Formula & Symmetry & Functional & net magnetization [μB per atom] \\
\hline
CsZn2(BO3)F2 & R32 & r²SCAN & 0.0 \\
double perovskite Ba$_{2}$InNbO$_{6}$ & - & HSE & 0.0 \\
rhombohedral Ac$_{2}$BeSnO$_{6}$ & R-3 & r²SCAN & 0.0 \\
orthorhombic BaCl$_{2}$ & Pnma & r²SCAN & 0.0 \\
orthorhombic K$_{2}$CuBi & Cmcm & r2SCAN+rVV10 & 0.0 \\
cubic Cs$_{2}$LiFeCl$_{6}$ & Fm-3m & r2SCAN+rVV10 & 0.0 \\
hexagonal Ac$_{3}$I & P-6m2 & r²SCAN & 0.0 \\
orthorhombic SrMg$_{2}$Cd & Cmcm & r²SCAN & 0.0 \\
tetragonal Cu$_{2}$FeGaS$_{4}$ & I-4 & r2SCAN+rVV10 & 0.0 \\
tetragonal BaCd$_{2}$As$_{2}$ & I4/mmm & r²SCAN & 0.0 \\
orthorhombic Na$_{2}$PdS$_{2}$ & Cmc2$_{1}$ & r2SCAN+rVV10 & 0.0 \\
cubic Y$_{3}$SbTe$_{3}$ & Pm-3m & r2SCAN+rVV10 & 0.0 \\
Nb2W3C3N2 & Amm2 & r²SCAN & 0.0 \\
CoRuZnB2 & Amm2 & r2SCAN+rVV10 & 0.0 \\
orthorhombic LuPdZn & Pnma & r2SCAN+rVV10 & 0.0 \\
Cs2Te2O5 & Amm2 & HSE & 0.0 \\